YBaNO (P4/mmm, no. 123) was studied in SCAN, where its heat of formation equals -2.05 eV atom⁻¹.

BeMg2S3 (Cc, no. 9) was studied in DFT-PBEsol, where its heat of formation equals -1.28 eV atom⁻¹.

Al3InN2As2 (P3m1, no. 156) (lattice parameters set to GaAl3N2As2 values) was studied in DFT-r2SCAN, where its lowest optical phonon frequency at Γ (imaginary shown as negative) equals 45.07 1/cm.

AlInAgZr (Pmmm, no. 47) was studied in PET-MAD-S 1.6 (machine-learned potential), where its heat of formation equals -0.35 eV atom⁻¹.

Mn2CoZn (P4mm) (-1.5% biaxial strain in the (100) plane) was studied in PBEsol+SOC, where its magnetic moment equals 1.64 Bohr magnetons per atom.

Within DFT-PBEsol, HgSnSbBi (R3m, no. 160) is found to have a lowest optical phonon frequency at Γ (imaginary shown as negative) of 21.39 1/cm.

Within DFT-r2SCAN, Sn2LaBaO6 (Fm-3m, no. 225) is found to have an average volume per atom of 14.5 Å^3/atom.

AlTa2C MAX phase (P6_3/mmc, no. 194) was studied in DFT (LDA), where its density of states N(E) averaged over approximately EF ± 0.2 eV equals 0.348 states/eV per atom.

Sn2GeSi (P3m1, no. 156) was studied in DFT-r2SCAN (remark: without LO-TO splitting), where its top zone-centre optical mode equals 430 1/cm.

ScCaS2 (R-3m, no. 166) was studied in PET-OMat-S (machine-learned potential), where its bulk elastic modulus equals 75 GPa.

YZrAg4 (Cmmm) was studied in HSE12s, where its density of states N(E) averaged over approximately EF ± 0.2 eV equals 0.326 states/eV per atom.

half-Heusler BiCoZr ([110] axis strained uniaxially by +1%) was studied in AM05, where its theoretical E_gap equals 0.99 eV.

Within DFT-HSE06, NaYSTe (R3m, no. 160) (lattice parameters set to YInSTe values) is found to have a theoretical E_gap of 2.16 eV.

Y2ZrScP2 (Immm) was studied in DFT-HSE06, where its lowest optical phonon frequency at Γ (imaginary shown as negative) equals 124.7 1/cm.

Within rVV10, CdGa2SiO6 (P-3m1) is found to have a heat of formation of -1.74 eV atom⁻¹.

RuAl3 (Pmmn) was studied in vdW-DF-C09, where its density of states N(E) averaged over approximately EF ± 0.2 eV equals 0.618 states/eV per atom.

NaKN2Cl (C2/m, no. 12) was studied in DFT (LDA), where its average volume per atom equals 18.2 Å^3/atom.

Within MS1, B2 AlPt is found to have an average volume per atom of 14.2 Å^3/atom.

Within r²SCAN+D3(BJ), AgMgCl3 (R-3, no. 148) is found to have a heat of formation of -1.58 eV atom⁻¹.

Within DFT-PBEsol, Ga2CuAuTe2Se2 (C2, no. 5) is found to have an average volume per atom of 25.4 Å^3/atom.

Cd3In3Bi3SeS2 (Cm) was studied in DFT-PBEsol, where its average volume per atom equals 31.8 Å^3/atom.

Within QSGW, In2ScN3 (P-3m1, no. 164) ((0001) biaxial strain, ε = -1.5%) is found to have a theoretical lowest direct bandgap of 2.497 eV.

Within PET-OMat-S (machine-learned potential), PbCoFeMo (F-43m, no. 216) is found to have a bulk elastic modulus of 146 GPa.

PdKCsH2 (I4mm, no. 107) was studied in DFT (LDA), where its average volume per atom equals 21.8 Å^3/atom.